Calculated properties

[HSE] rubidium telluride RbTe in P-62m, under an applied pressure of 0.5 GPa: theoretical direct gap E_g,dir = 1.790 eV, harmonic mean of the directional hole effective masses = 1.266 m₀